Computed values

CaLaAsS (space group R3m)
functional: WC
conduction-band effective mass: 0.32 mₑ

NbMo5Ir2 (space group P-4m2)
functional: MACE-MPA-0 (machine-learned potential)
VRH shear modulus G: 81.66 GPa
VRH Young's modulus: 218.8 GPa
elastic stiffness coefficient c11: 405.9 GPa
elastic stiffness coefficient c12: 163.5 GPa
elastic stiffness coefficient c13: 144.4 GPa
elastic stiffness coefficient c33: 340.1 GPa

Li2Si (space group R-3m)
functional: AM05
calculated electronic band gap: 0.00 eV

Sc2YN3 (space group P2_1/m)
functional: r2SCAN
crystallographic density D_x: 4.872 g cm⁻³
mean distance to the closest neighbouring atom: 2.267 Å
lattice parameter a: 5.702 Å
b-axis lattice constant: 3.284 Å
lattice constant c: 8.040 Å
angle between the a and c axes of the conventional cell: 90.01 deg

YAlI4 (space group C2/m), lattice parameters set to YGaI4 values
functional: rVV10
remark: without LO-TO splitting
maximum zone-center phonon frequency (no LO-TO splitting): 189 1/cm

HfTi2In (space group P4/mmm)
functional: PBEsol+DMFT
maximum dynamically screened moment of a d shell in the paramagnetic state: 0.260 Bohr magnetons
largest instantaneous d-electron local moment: 1.670 Bohr magnetons
quasiparticle mass enhancement 1/Z: 1.215

V5Sn (space group Cmmm)
functional: HSE06
formation energy per atom: -0.12 eV atom⁻¹

Y3Hg2Ga (space group P4/mmm)
functional: PBEsol
remark: without LO-TO splitting
maximum zone-center phonon frequency (no LO-TO splitting): 153 1/cm